DFT results

amorphous InGaZnO4 cooled from the melt at 270 K/ps, O atom (neighbours Zn at 1.88 Å (which has 4 O), Zn at 1.99 Å (5 O), In at 2.09 Å (6 O), In at 2.21 Å (6 O); 2.34 Å from the defect) at interstitial H (charge 0; as H on metal; nearest metals Zn at 1.8 Å, Ga at 2.0 Å, Zn at 2.7 Å, In at 3.1 Å and Ga at 3.1 Å) by r2SCAN (remark: a learned potential made the glass; the structure isn't a minimum in HSE06; this form is never the stable one in HSE06) → net s spin on the atom (in its PAW sphere) 0.004 electrons, net p spin on the atom (in its PAW sphere) 0.092 electrons